{"formula": "LiNbO3-type zinc metatitanate", "case": "neutral Zn vacancy", "xc": "DFT-r2SCAN", "change in net magnetic moment per vacancy [μB]": 1.36}
{"formula": "SrCeN2", "sg": "R-3m", "case": "neutral N vacancy", "xc": "DFT-r2SCAN", "change in net magnetic moment per vacancy [μB]": 0.99}
{"formula": "CuGa3P2Se2", "sg": "P-4m2, no. 115", "case": "neutral Ga vacancy", "xc": "DFT-r2SCAN", "change in net magnetic moment per vacancy [μB]": 0.00}
{"formula": "ZnSc4N3", "sg": "P63/mmc, no. 194", "case": "neutral Zn vacancy", "xc": "DFT-r2SCAN", "change in net magnetic moment per vacancy [μB]": -1.49}